First-principles data

Crystal & Case & Functional & Remark & Result \\
\hline
reaction Sc(CH3NC(CH3)NCH2)Cp2* → ScCp2* + CH3NC(CH3)NCH2* on Sc/Si-terminated ScSi(010) (axes c < a < b) & - & RPBE//rev-vdW-DF2 & this method puts whole depositions too far uphill; an adsorbate's ring lies on the surface, and has nearly left its metal & Δ$_r$E for separately adsorbed species -0.08 eV \\
germanium (100) surface in the 2×1 reconstruction with one hydrogen atom at each end of every dimer & etch step (*Ge)2(*GeH)Ge• + FNO(g) → (*Ge)2(*GeH)GeF + NO(g) (the dangling bond taking F from FNO), lateral cell size: 1.28 nm² & RPBE//r2SCAN+rVV10 & not checked against measurements & ΔE$_{rxn}$ with reactants and products at infinite separation -1.59 eV; energy of reaction from infinitely separated reactants to surface-bound products prior to desorption -1.46 eV; E$_{des}$ of the gaseous product -0.13 eV \\
elementary step HCOOH* + * → HCOO* + H* on Ir(100) & - & r2SCAN+rVV10//rev-vdW-DF2 & not checked against measurements & Δ$_r$E for separately adsorbed species -0.95 eV \\
InN(0001)-(2×2)-In_ad, clean surface & reaction N2H4(g) → N2H3* + H* (dissociative adsorption; N2H3 goes to the In rest atom and H to the In adatom) at an adatom and the nearest rest atom (bare In and bare In), 1.30 nm² simulation cell & HSE06-D3(BJ)//r2SCAN+rVV10 & not checked against measurements; its electronic state is in doubt & product energy referenced to the separated reactants -1.15 eV \\
the reaction CH2C* → CHC* + H* on Al-terminated Al3Ti(110) precovered with 10.7 C per nm² & 1.4 nm² cell & optB88-vdW//rev-vdW-DF2 & not checked against measurements; the surface itself rearranges; the layer rearranges into a lower form than its reference; the layer rearranges into a higher form than its reference, and a lower one may exist; the layer has a lower arrangement that the search missed; may include a further rebuilding of the surface & Δ$_r$E for separately adsorbed species -0.33 eV \\
H abstraction from CH$_3$CH$_2$OH* forming CH$_3$CH$_2$O* and H* on Ru(0001) functionalized with 2.5 acac per nm² & 1.59 nm² cell, acac: acetylacetonate & rev-vdW-DF2 & not checked against measurements; an adsorbed state may be short-lived & Δ$_r$E for separately adsorbed species -0.39 eV \\
amorphous Si$_3$N$_4$ functionalized with NH$_2$ (4.3/nm²) and NH (4.3/nm²) & etch step (*N)2(*NH)Si(NH2) + HF(g) + H2O(g) → (*N)2SiF(NH2)···*NH2 + H2O(g) (HF adding across the Si-N back bond (to *NH), with H2O as the proton's relay), Si site (starting bonds N 1.71, N 1.71, N 1.81, N 1.85 Å), cell area 1.16 nm² & rev-vdW-DF2//r2SCAN+rVV10 & not checked against measurements; its edge-sharing tetrahedra may be unusually reactive; one patch of a glass that a learned potential made; one site of one small amorphous model; other bonds change too; the surface is metastable, as it has a lower form & ΔE$_{rxn}$ with reactants and products at infinite separation -2.64 eV \\
reaction CHCHCHCCH* + O* → CHCCHCHC* + OH* on the Cu(111) surface & - & rev-vdW-DF2 & not checked against measurements & Δ$_r$E for separately adsorbed species -0.10 eV \\
surface reaction PtO(CH$_2$CHCH$_2$)_ads → PtO_ads + CH$_2$CHCH$_2$_ads over Pt(111) & - & r2SCAN+rVV10//rev-vdW-DF2 & this method puts whole depositions too far uphill & Δ$_r$E for separately adsorbed species -0.07 eV \\
otherwise adsorbate-free AlN(10$\bar{1}$0) surface & reaction Ga(CH3)3(g) + NH2* → NH(Ga(CH3)2)* + CH4(g) (exchange with a surface group; the two bonds swap partners) at a surface Al atom, neighbouring N atom carrying H, lateral cell area 1.23 nm² & HSE06-D3(BJ)//r2SCAN+rVV10 & not checked against measurements; other bonds change too; the reference surface relaxed to a lower form; the surface rearranged as it relaxed & energy of the separated products relative to the separated reactants -1.81 eV; E$_{rxn}$ with the gaseous product still adsorbed, relative to the separated reactants -1.53 eV \\
reaction Al(N(CH3)2)(Me-amd)* → Al(Me-amd)* + N(CH3)2* on Al-terminated NiAl(100) & Me-amd: N,N'-dimethylacetamidinate & rev-vdW-DF2 & this method puts whole depositions too far uphill & Δ$_r$E for separately adsorbed species -0.25 eV \\
reaction between adsorbed Ru(CH3CH(CH2)CH3)F4 and adsorbed atomic hydrogen giving adsorbed RuF4 and CH3CH(CH3)CH3 on the (110) surface of RuAl terminated by aluminum and ruthenium & - & optB88-vdW//rev-vdW-DF2 & this method puts whole depositions too far uphill & Δ$_r$E for separately adsorbed species -0.46 eV \\